Computed values

At the r2SCAN-D4//ωB97X-D3(BJ) level, the gas-phase dissociative ionization e⁻ + SnCl3(OtBu) → SnCl2(OtBu)⁺ + Cl + 2 e⁻ (remark: not checked against measurements) shows a thermodynamic threshold energy at 0 K of 11.54 eV.

At the r²SCAN level, a Ga atom (bonded to 4 O; 3.00 Å from the defect) at an O vacancy (charge 0; the missing O was bonded to 1 Ga and 2 Zn; nearest metals Ga at 1.4 Å, Zn at 1.8 Å, Zn at 1.9 Å, Ga at 2.9 Å and Ga at 3.0 Å) in a-InGaZnO4 (cooling rate 3 K/ps) (remark: not checked against measurements; a learned potential made the glass; with the core hole its sign may differ) shows an initial-state chemical shift of the Ga 1s binding energy from its mean in the defect-free film of 0.12 eV and a defect-induced initial-state shift in the Ga 1s binding energy of the same atom of -0.06 eV.

According to r2SCAN with HSE06 band edges, interstitial Pt in wurtzite AlN in P6_3mc (under the most favourable growth conditions for the dopant, Δμ_Pt = -0.25 eV relative to the elemental phase) (remark: a lower state may be missing; not checked against measurements) has a formation energy at the VBM for charge state +1 of 6.02 eV, a formation energy at the VBM for charge state 0 of 7.97 eV, a formation energy at the VBM for charge state -1 of 13.26 eV, a formation energy at the VBM for charge state -3 of 24.81 eV and a formation energy for E_F in the middle of the band gap of 7.97 eV.

According to B3LYP-D4/C-PCM, the first transition state in the aqueous cleavage of the Si-O bond of SiH2(SiH3)-OH (a cluster model of silicon) by HF (3 further explicit waters, etchant at 1 mol/L, associative path; at this point: Si-F forms and 2 H transfers) has a Si-O bond distance (bond to the leaving group) of 1.780 Å, an imag. freq. (abs. value) of 564 cm⁻¹, a silicon–fluorine separation along the forming bond of 1.968 Å and a bond angle between the attacking and departing groups of 172 degrees.

According to HSE06 (partly with r2SCAN force constants) + T-matrix, a Sc atom occupying a Si lattice site in β-Si3N4 in P6_3/m (charge state -1) (remark: not checked against measurements; the defect's scattering is probably a little low; a weak resonance can come from the cell's size; this method makes the pure crystal's conductivity far too high) has a phonon-scattering resonance frequency f_res of 4.8 THz.

According to ωB97M-V/SMD//B3LYP-D4 with no outer waters, the aqueous conversion of [Ge(C2H3O2)(C2H4O2)(OH)3] (trigonal bipyramidal, singlet, ligand bound by 2 carboxyl O, protonated at carboxyl O) to [Ge(C2H3O2)2(OH)2(H2O)2] (octahedral, singlet, ligand bound by 2 carboxyl O) (balanced by liquid water; ligand, in any protonation state: acetate) (remark: not checked against measurements) has a Gibbs energy change under standard-state conditions at 25 °C of 28.8 kJ/mol.

At the RPBE//rev-vdW-DF2 level, the reaction Rh(hfac)(CO)2* + O* → Rh(hfac)(CO)* + CO2* on Rh(111) (hfac: hexafluoroacetylacetonate) (remark: this method puts whole depositions too far uphill) shows a ΔE of reaction with adsorbates at infinite separation of 0.23 eV.

At the ωB97M-V/SMD//B3LYP-D4 level, the fifth intermediate in the aqueous cleavage of the Si-O bond of Si(NH2)3-OSiH3 (a cluster model of silicon oxynitride) by HF with H3O⁺ (3 further explicit waters, etchant at 1 mol/L, its parts already together, associative path; at this point: adduct) shows a Wiberg bond index of the Si–O bond to the leaving group of 0.39, a net atomic charge of the silicon centre from intrinsic atomic orbitals of 1.80 e, a charge of the departing O atom in the intrinsic atomic orbital basis of -0.84 e and a Wiberg bond order of the new Si–F bond of 0.49.

According to DD-PBE0 on HSE06 geometries, the Hf self-interstitial in monoclinic HfO2 in P2_1/c (charge -1, spin 1/2, about C1 symmetry, nucleus: Hf with 6 O at 2.11 to 2.50 Å and 3 Hf at 2.61 to 2.84 Å, part of the defect and with the most spin) (remark: hardly checked against measurements for such a metal; the orbital term is left out, and may be large; the isotropic part lacks core polarization) has a ¹⁷⁷Hf Fermi contact hyperfine interaction of 135 MHz and a dipolar ¹⁷⁷Hf hyperfine coupling constant T (A∥ = a_iso + 2T) of 29.0 MHz.

According to r2SCAN+rVV10 on rescaled rev-vdW-DF2 geometries, a single Sn-for-Ni substitution 4.2 Å under the mixed Al–Ni termination of NiAl(110) (remark: the same calculation in rev-vdW-DF2 missed its lab check on pure metals) has a substitution energy (Sn taken from solid α-Sn, Ni returned to ferromagnetic solid Ni) of 3.83 eV.

According to DD-RSH-CAM, interstitial As in ordered In0.125Al0.875N in Cm (alloy with an ordered atomic arrangement) (remark: the guest may have taken a host atom's site) has a d_NN(As–N) at q = +5 of 1.78 Å.

At the rev-vdW-DF2 on r2SCAN+rVV10 geometries level, the reaction Zn-O + H2O → Zn-OH + H-O of one molecule with one Zn-O bond in Zn2SiO4 in non-crystalline form (reaction at one typical 1.9 Å bond, where the attacked Zn has 4 O ligands and the departing O binds 1 Si and 2 Zn at 113° and 119° to that bond) (remark: not checked against measurements; a learned potential made the glass; other bonds change too; the search is unsure in glasses with a metal; includes a lasting rearrangement of the glass) shows an insertion energy of the intact molecule from the gas phase to a site beside the bond in the empty glass of -0.09 eV.

At the rev-vdW-DF2 level, the band of the torsion of CH3 bonded to Si (2 modes per cell) at the reacting site after the step Si-H* + SiMe3(NMe2) → Si-SiMe3* + HNMe2 on 4H-SiC(0001), with one H on each top Si atom (1.0 nm² cell) (remark: not checked against measurements; the product may have lower forms; less sure, as it couples to atoms that were held) shows an IR intensity per cell from the dynamic dipole normal to the surface of 4.3 km/mol.

According to LDA on r2SCAN geometries, 1/3[11-2-3](01-11) slip in TiB2 in P6/mmm (interplanar spacing 1.35 Å at the slip plane) (remark: not checked against measurements) has an unstable stacking-fault energy, relaxed only along the normal of 4609 mJ/m².

At the rev-vdW-DF2 level, SiF2N(CH3)2/NiSi(010) (Ni/Si-terminated, axis convention b < a < c) (remark: this method missed its lab check) shows a formation energy against CH4(g), NH3(g), SiH4(g), HF(g) and H2(g) of -2.71 eV.

At the PBEsol on r2SCAN+rVV10 geometries level, a coherent rutile TiO2/SiO2 multilayer with periodic (100) stacking (3 + 1 cation layers per period, relaxed at zero stress, P2/m, referred to the ideal rutile unit cell axes) (remark: this method missed its lab check) shows an ion-clamped dielectric constant in the a direction of 6.13, an ε_∞ (E ∥ b) of 6.15 and a clamped-ion dielectric constant in the c direction of 7.77.